First-principles data

1. ordered Hf0.5Zr0.5O2 [#7], Ag_{Hf} defect, polar orthorhombic phase, Hf and Zr in alternate (001) planes, charge -3: DFT (r2SCAN) (remark: such values missed their lab check, which had only other elements) Zr 3d ΔBE (initial state, defective minus perfect crystal, 2-atom average at 3.4 Å from the defect center) -0.59 eV, Zr 3d ΔBE (initial state, defective minus perfect crystal, 2-atom average at 3.5 Å from the defect center) -0.52 eV, Zr 3d ΔBE (initial state, defective minus perfect crystal, 2-atom average at 3.6 Å from the defect center) -0.63 eV
2. monoclinic ZrO2 [P21/c], Be on Zr's site, charge -2: DFT (r2SCAN) (remark: such values missed their lab check, which had only other elements) Zr 3d ΔBE (initial state, defective minus perfect crystal, 2-atom average at 3.9 Å from the defect center) -0.49 eV
3. zircon-type ZrSiO4, v_{Zr} defect, charge -4: DFT (r2SCAN) (remark: such values missed their lab check, which had only other elements) Zr 3d ΔBE (initial state, defective minus perfect crystal, 4-atom average at 3.5 Å from the defect center) -1.48 eV